Simulation summary

formula, system, functional, remark, mean bond length of Zr [Å], shortest bond of Zr [Å], effective coordination number of Zr, largest displacement of Zr from its ideal site [Å], largest displacement of O from its ideal site [Å]
perovskite BaZrO3 with 1 Mg and 2 Ta both substituting for Zr per 8 formula units, "lowest-energy configuration found, relaxed to zero stress, space group P4/mmm", r2SCAN+rVV10, not checked against measurements; its symmetry isn't settled, 2.091, 2.047, 6, 0.00, 0.11